First-principles data

Task: estimate the r2SCAN+D3(BJ) result for trigonal Sn3Pt2S7Se3 [P3m1].
Answer: average volume per atom 22.1 Å³/atom

Task: estimate the r2SCAN+D3(BJ) result for trigonal TiPt2S3Se3 [P3m1] (-0.8% biaxial strain in the (0001) plane).
Answer: average volume per atom 20.4 Å³/atom